At the PBEsol level, β-cristobalite silicon dioxide (Fd-3m, cubic) (uniaxial strain ∥ [111]: -2.4%) shows a unit-cell parameter a of 7.410 Å, a ρ of 1.963 g cm⁻³, an average distance from each atom to its closest neighbor of 1.601 Å, a smallest first-neighbour distance of silicon of 1.594 Å, a largest Si–ligand distance in the first coordination shell of 1.608 Å and an average Poisson strain of 0.663 %. In experiments on unstrained SiO2 (β-cristobalite, Fd-3m), a = 7.09 Å (high-temperature phase) and the density is 2.2 g/cm³. At the optB88-vdW level, hexagonal HfCoGa (P-62m, hexagonal) (ε_biax = -3% in the (10-10) plane) shows an average volume per atom of 14.7 A^3/atom. According to PBEsol, monoclinic ordered In0.5Ga0.5Sb (Cm, monoclinic) (ε_biax = +2.4% in the (100) plane, all other strains zero) has an E_strained − E_unstrained of 11.77 meV atom⁻¹ and a mean in-plane stress σ∥ (positive = tensile) of 2.427 GPa. According to PBE, tetragonal Fe5Co2PdNi2 (P4/mmm, tetragonal) has an average DOS within approximately ±0.2 eV of the Fermi level of 1.078 states/eV per atom, a degree of spin polarisation around EF of -73.87 % and a maximum local spin moment of 2.908 μB.